1. Cr2 Mg1 Se4 (Fd3̄m, no. 227): PBEsol Poisson's ratio (Hill average) 0.351, longitudinal speed of sound in a polycrystal 4.608 km/s, transverse speed of sound in a polycrystal 2.209 km/s, elastic Debye temperature 266.8 K
2. rock salt scandium(III) nitride (Fm3̄m, no. 225): PBEsol Poisson's ratio (Hill average) 0.191, longitudinal speed of sound in a polycrystal 9.982 km/s, transverse speed of sound in a polycrystal 6.167 km/s, elastic Debye temperature 905.7 K [measured: Debye temperature 721 K]